Calculated properties

orthorhombic Mo₃VSe₈ [Pmm2], neutral v_Se (site 2 of 4), calculated in a cell of 24 atoms | r2SCAN+rVV10 (remark: doubtful: the cells may be in different spin or electronic states, so their differences needn't come from the stated change) | density of states within about 0.4 eV of the Fermi energy 0.235 states/eV per atom
orthorhombic TiAg₄ [Immm] | LDA (VWN) | density of states within about 0.4 eV of the Fermi energy 0.580 states/eV per atom